First-principles data

cubic RhW3 (space group Pm-3n); SevenNet-0 (machine-learned potential); formation enthalpy -0.1 eV per atom
monoclinic SnGe2Te3 (space group Cm); rev-vdW-DF2; wavenumber of the lowest-lying optical phonon at the Brillouin zone centre (negative if imaginary) 55.77 1/cm
hexagonal PdLaGe (space group P63/mmc); LDA; calculated E_gap 0.0 eV
L12 AgPt3 (space group Pm-3m), -0.8% uniaxial strain along [001]; PBEsol (remark: doubtful); mean density of states in a window of roughly ±0.2 eV centred on EF 0.912 states/eV per atom